DFT results

Compound	Symmetry	Method	Energy separation between the two highest valence bands [eV]
Ge1 In1 Na1 Se4	No. 82	r2SCAN+rVV10	0.14
CaScAlSiO6	C2	r2SCAN meta-GGA	0.18